Simulation summary

| formula | symmetry | case | theory | remark | result |
|---|---|---|---|---|---|
| Ga2SeS | P3m1, #156 | +0.5% uniaxial strain along [1-100] | LDA | - | energy relative to the unstrained cell 0.146 meV/atom; uniaxial stress, positive in tension 0.485 GPa |
| MgGeN2 | R3m, #160 | +1% uniaxial strain along [0001], other dimensions held | AM05 | - | energy relative to the unstrained cell 1.164 meV/atom; uniaxial stress, positive in tension 2.797 GPa |
| Ba2MgF6 (barium magnesium fluoride) | I4/mmm, #139 | +1.5% biaxial strain in the (001) plane, other dimensions held | r²SCAN | - | energy relative to the unstrained cell 3.360 meV/atom; mean in-plane stress, positive in tension 2.324 GPa |
| B4PAsSb2 | R3m | -1% uniaxial strain along [11-20] | r²SCAN | - | energy relative to the unstrained cell 1.271 meV/atom; uniaxial stress, positive in tension -2.680 GPa |
| Nb-Rh-Al compound NbRh2Al3 | P4/mmm, #123 | +2% biaxial strain in the (001) plane | PET-OMat-S (machine-learned potential) | - | energy relative to the unstrained cell 8.547 meV/atom; mean in-plane stress, positive in tension 4.630 GPa |
| Al2PSb | Pmc21, #26 | -1% biaxial strain in the (001) plane | PET-OMat-S+D3(BJ) (machine-learned potential) | - | energy relative to the unstrained cell 2.330 meV/atom; mean in-plane stress, positive in tension -1.565 GPa |
| Cu2CdSnSSe3 | Cm, #8 | +2% uniaxial strain along [010] | LDA | - | energy relative to the unstrained cell 1.951 meV/atom; uniaxial stress, positive in tension 1.465 GPa |
| In2Ga3P2As3 | Imm2 | +1% biaxial strain in the (001) plane | r²SCAN | - | energy relative to the unstrained cell 1.603 meV/atom; mean in-plane stress, positive in tension 1.061 GPa |
| BeGaAlTe4 (beryllium gallium aluminum telluride) | I-4, #82 | +0.8% biaxial strain in the (001) plane | PBEsol | - | energy relative to the unstrained cell 0.587 meV/atom; mean in-plane stress, positive in tension 0.511 GPa |
| Mg2BrI3 | Pm, #6 | +1.5% uniaxial strain along [010] | r2SCAN+rVV10 | - | energy relative to the unstrained cell 0.998 meV/atom; uniaxial stress, positive in tension 0.677 GPa |
| Sr4NiPtCu2P4 | Imm2, #44 | +1% biaxial strain in the (001) plane | MACE-MPA-0 (machine-learned potential) | - | energy relative to the unstrained cell 1.728 meV/atom; mean in-plane stress, positive in tension 1.293 GPa |
| Ba2HgO2Br2 | C2/m, #12 | +2.4% uniaxial strain along [001] | SevenNet-l3i5+D3(BJ) (machine-learned potential) | - | energy relative to the unstrained cell 1.844 meV/atom; uniaxial stress, positive in tension 0.915 GPa |
| Mg3SSe2 | Immm, #71 | +1% biaxial strain in the (001) plane | PBEsol | - | energy relative to the unstrained cell 1.704 meV/atom; mean in-plane stress, positive in tension 1.439 GPa |
| YHBrI | P63mc, #186 | +1% uniaxial strain along [0001] | r2SCAN+D3(BJ) | - | energy relative to the unstrained cell 0.204 meV/atom; uniaxial stress, positive in tension 0.258 GPa |
| 4H hexagonal Ag | - | +2.4% uniaxial strain along [11-20], other dimensions held | GFN1-xTB (tight binding) | - | energy relative to the unstrained cell 4.389 meV/atom; uniaxial stress, positive in tension 2.983 GPa |
| Cu2SnTe3 (copper tin telluride) | Imm2, #44 | +0.8% biaxial strain in the (001) plane | HSE12s | - | energy relative to the unstrained cell 0.704 meV/atom; mean in-plane stress, positive in tension 0.482 GPa |
| shcherbinaite (V2O5) | - | +1.5% uniaxial strain along [010] | MACE-MPA-0 (machine-learned potential) | doubtful: it relaxed to a cell whose proportions differ from the given one's by over 8% | energy relative to the unstrained cell 0.923 meV/atom; uniaxial stress, positive in tension 1.394 GPa |
| Zr2Te3SeCl4 | Cm, #8 | +3% shear strain between [100] and [010] | PET-MAD-S 1.6 (machine-learned potential) | - | energy relative to the unstrained cell 2.226 meV/atom; shear stress 0.754 GPa |
| Au3VSe4 (gold vanadium selenide) | P-43m, #215 | +1.5% biaxial strain in the (110) plane, other dimensions held | PBEsol | - | energy relative to the unstrained cell 2.944 meV/atom; mean in-plane stress, positive in tension 1.171 GPa |
| SrHgIn2Ge | I4mm | -0.8% biaxial strain in the (110) plane | HSE06 | - | energy relative to the unstrained cell 0.660 meV/atom; mean in-plane stress, positive in tension -0.446 GPa |
| γ-Si3N4 | - | +2.4% uniaxial strain along [001] | PET-OMAD-S (machine-learned potential) | - | energy relative to the unstrained cell 6.169 meV/atom; uniaxial stress, positive in tension 9.933 GPa |
| Be2STe | I-42d, #122 | +3.6% biaxial strain in the (001) plane | PET-OMat-S (machine-learned potential) | - | energy relative to the unstrained cell 16.84 meV/atom; mean in-plane stress, positive in tension 3.972 GPa |
| Hg3Zn2Te5 (mercury zinc telluride) | I-4m2, #119 | +2.4% uniaxial strain along [001] | PET-OMAD-S+D3(BJ) (machine-learned potential) | - | energy relative to the unstrained cell 1.258 meV/atom; uniaxial stress, positive in tension 0.560 GPa |
| CdZn2Te3 (cadmium zinc telluride) | Cc, #9 | +1.5% biaxial strain in the (001) plane, other dimensions held | LDA | - | energy relative to the unstrained cell 4.902 meV/atom; mean in-plane stress, positive in tension 1.714 GPa |